amorphous phase of InGaZnO4 (3 K/ps quench), O atom (bonded to 2 In, 1 Ga and 1 Zn at 1.89 to 2.24 Å), pristine, quenched model 8 / DFT-r2SCAN (remark: such values missed their lab check; a learned potential made the glass) / ¹⁷O quadrupole coupling constant (C_Q): -1.95 MHz / asymmetry parameter of the nuclear quadrupole interaction: 0.81